Sr2PbHf3O9 (strontium lead hafnium oxide) (P4/mmm), shear strain of +2.4% between the [100] and [001] directions by PBE → direction-averaged hole mass m_h (harmonic mean) 1.671 m_0, E(ε) − E(0) 1.995 meV atom⁻¹, stress in shear 1.878 GPa